DFT results

| formula | symmetry | case | theory | remark | result |
|---|---|---|---|---|---|
| Al<sub>3</sub>Ti | I4/mmm | (213) surface plane, outer planes as cut: Al/Ti/Al/Al at depths of 0.0/0.4/0.7/1.1 Å, axes: 3.8 × 3.8 × 8.6 Å | rev-vdW-DF2 | not checked against measurements | specific surface energy (at mid-range chemical potentials) 2.0 J/m2; specific surface energy (Al-poor limit) 2.0 J/m2; specific surface energy (Al-rich limit) 2.0 J/m2 |
| free-standing (101) slab of tetragonal (P42/nmc) HfO<sub>2</sub> with 5 cation layers | - | indexed using lattice parameters 3.6, 3.6 and 5.2 Å, applied biaxial strain of -1.5%, nothing adsorbed | one-shot HSE06 on r2SCAN+rVV10 orbitals and geometries | not checked against measurements | specific surface energy (mean of both faces, relative to the equally strained crystal) 1.1 J/m2; excess energy over the strain-free bulk monoclinic polymorph (P21/c) 458.8 meV per cation; parent-crystal energy at the film's strain, referenced to the bulk monoclinic P21/c phase at zero strain 163.1 meV per cation |
| MoSi2 | - | (1 1 -1) surface, C11b structure, unreconstructed, vicinal to (110), third lowest-energy edge termination in PBEsol at midway chemical potentials, whose least coordinated atom is Mo with 5 neighbours, with 1 fewer Si atom per period than the crystal and its terraces would have | GGA-PBEsol | not checked against measurements | specific surface energy (chemical potentials midway between the pure elements' limits) 3.0 J/m2 |
| freestanding Al<sub>2</sub>O<sub>3</sub> thin film with (001) surfaces and 6 cation layers derived from the bulk θ structure (C2/m) | - | indexed using lattice parameters 11.8, 2.9 and 5.6 Å, applied biaxial strain of -2%, nothing adsorbed | one-shot HSE06 on r2SCAN+rVV10 orbitals and geometries | not checked against measurements | specific surface energy (mean of both faces, relative to the equally strained crystal) 2.2 J/m2; energy relative to the bulk α (corundum, R-3c) phase without strain 447.9 meV per cation; energy of the equally strained crystal that it was cut from relative to the bulk α (corundum, R-3c) phase without strain 74.8 meV per cation |